At the HSE06 level, the (110) surface of AlN (F-43m) (7.8 Å film) shows an EA of 2.84 eV. Experiment gives AlN (phase not stated) an electron affinity of 1.9 eV (clean surface, approximate).
According to HSE06@PBE, an atomically thin sheet of gallium sulfide GaS (#160) (3 ML) has an EA of 3.67 eV.